| Crystal | Symmetry | Case | Method | Remark | Result | measured |
|---|---|---|---|---|---|---|
| HgCaPH | P6_3mc, no. 186 | - | LDA | - | calculated min. direct gap 0.862 eV | - |
| Cd2PtY3 | P-3m1, no. 164 | - | vdW-DF | - | volume per atom 24.6 A^3/atom | - |
| C3H3FN2O3 | P2_1/m, no. 11 | - | rVV10 | - | ΔEf -0.27 eV per atom | - |
| MgCd2ZnTe4 | P-42m | - | AM05 | - | K0 44 GPa | - |
| Sn5C4O | Immm | -3% biaxial strain in the (001) plane | r²SCAN | - | longest center-to-vertex distance in the C coordination polyhedron 2.537 angstrom; perpendicular strain ε⊥ along the (001) normal 2.223 % | - |
| Li2IrMg | I4/mmm, no. 139 | - | r²SCAN | - | lowest zone-center optical phonon frequency (negative if imaginary) 128.7 cm^-1 | - |
| Ag2BaSiO3Se | Cmm2, no. 35 | +2% equibiaxial strain in (100) | HSE06 | - | cell length a 7.826 angstrom; b lattice parameter 9.549 angstrom; c-axis lattice parameter 8.020 angstrom; volumetric mass density 5.631 g cm⁻³; average nearest-neighbor distance ⟨dNN⟩ 2.040 angstrom; minimum distance from Ba to its nearest neighbors 2.623 angstrom | - |
| Pt4Zr3P4 | I-42m, no. 121 | - | PBEsol | without LO-TO splitting | highest optical phonon frequency at Γ 326 cm^-1 | - |
| Nb2TaCN2 | P3m1, no. 156 | with the lattice vectors of TaW2CN2 | r²SCAN | - | DOS near EF (about ±0.2 eV) 0.369 states/eV per atom | - |
| Pt7Mn3 | C2/m, no. 12 | ε_[010] = -1%, uniaxial | r²SCAN | - | volume per atom 15.0 A^3/atom | - |
| AlIn3Ga4As6Sb2 | Pm | on the lattice of AlIn3Ga4P6Sb2 | r²SCAN | - | calculated min. direct gap 0.207 eV | - |
| σ-Ta2Al | P42/mnm | +0.5% uniaxial strain along [100] | optPBE-vdW | - | DOS near EF (about ±0.4 eV) 0.643 states/eV per atom | - |
| Al4NP2As | P3m1, no. 156 | with the lattice vectors of Ga4NP2As | HSE06 | - | calculated min. direct gap 0.471 eV | - |
| A15 SnTa3 | - | ε_[111] = +3%, uniaxial | PBEsol | - | calculated electronic band gap 0.00 eV | unstrained SnTa3 (A15, Pm-3n): band gap 0 eV (a metal, no gap) |
| Ni3Pt5Si4 | I-42m | I-42m order with 58% unlike pairs | HSE06 | - | calculated electronic band gap 0.00 eV | - |
| LuNb2Al4 | I4/mmm | +3% biaxial strain in the (001) plane, other dimensions held | optB88-vdW | - | DOS near EF (about ±0.2 eV) 0.536 states/eV per atom | - |